First-principles data

crystal, system, method, remark, ¹⁴N principal hyperfine coupling constant (smallest in magnitude) [MHz], ¹⁴N principal hyperfine coupling constant (middle by magnitude) [MHz], largest-magnitude principal value of the ¹⁴N hyperfine tensor [MHz], core contribution to A_iso(¹⁴N) [MHz]
AlN, "K substitutional on Al, charge +1, spin 3/2, about C3v symmetry, nucleus: N with 3 Al at 1.89 to 1.91 Å and 1 K at 2.33 Å, with the most spin, mean of 3 alike", DFT-HSE06, a state with opposed spins is lower; the ground state is unsure, -4.97, -4.98, 33.1, -12.6